Computed values

* AlZnLa (Imm2), (100) face, 6.9 Å thin film: WC (remark: doubtful: it includes the strain energy of another functional's geometry) surface energy 1.32 J/m²
* Au6InSb (Pmm2): HSE03 theoretical band gap 0.00 eV
* RhLiRbF6 (P312), (11-20) face, 5.3 Å thin film: r2SCAN+rVV10 ionization potential 7.30 eV
* CuAgLa2 (Pmc21), (110) face, 7.3 Å thin film: WC density of states within about 0.2 eV of the Fermi level 1.165 states/eV per atom
* CrCoAs2 (Pmn21): r2SCAN+rVV10 density of states within about 0.4 eV of the Fermi level 0.425 states/eV per atom, spin polarisation near the Fermi level 29.03 %, largest spin moment on one atom 2.711 μB
* Hf2Ni2Zn3 (C2/m): optPBE-vdW (remark: doubtful: it includes the strain energy of another functional's geometry) energy of formation -0.36 eV per atom
* ordered Mg0.4Zn0.6S0.8Se0.2 (Cm), (010) face, 3.9 Å thin film: DFT-PBEsol electron affinity 3.24 eV
* Ru2Ag3LiO6 (C2/m), (010) face, 13.3 Å thin film: HSE12 (remark: doubtful: this k-mesh is coarse for a metal) work function 4.84 eV
* CrLiRb2Br6 (P-3m1), substitutional Ba on the Rb site (BaRb), 1 of 6 replaced: DFT-HSE06 theoretical widest gap near the Fermi level 2.435 eV, theoretical gap between filled and empty levels 0.201 eV, net spin moment of the cell 10 μB, largest spin moment on one atom 3.303 μB
* HfTa2C2 (Immm), (010) surface, 4.3 Å film: WC (remark: doubtful: it includes the strain energy of another functional's geometry) surface energy 2.75 J/m²
* GeBi4STe6 (P-3m1), Br substituting for Te (site 3 of 3), 1 in 18: rVV10 substitution energy -0.56 eV
* Sn2Ge5Si9 (P1), neutral Sn vacancy (next to 1 Ge and 3 Si), 32-atom cell, from the pure elements: optB88-vdW (remark: doubtful: it includes the strain energy of another functional's geometry) defect formation energy 0.93 eV
* Nb3In (Pm-3n), Pb substituting for In, 1 in 8: MS2 (remark: doubtful: it includes the strain energy of another functional's geometry) substitution energy 0.29 eV
* ordered Hg0.4Zn0.6Se (Cm), substitutional Ga on the Zn site (GaZn) (site 1 of 3), 1 of 9 replaced: DFT-r2SCAN (remark: doubtful: the k-mesh, or the interpolation on it, may be too coarse) mean distance from the doped site to its 4 nearest neighbours 2.532 Å
* RuPbTeO6 (P312): DFT-PBEsol elastic constant C44 41.07 GPa, largest spin moment on one atom 1.181 μB, Poisson's ratio (Hill average) 0.307, longitudinal speed of sound in a polycrystal 4.794 km/s, transverse speed of sound in a polycrystal 2.530 km/s, elastic Debye temperature 348.2 K
* Zr6Ru5Pd (Immm), (001) surface, 6.9 Å film: DFT-r2SCAN surface energy 2.17 J/m²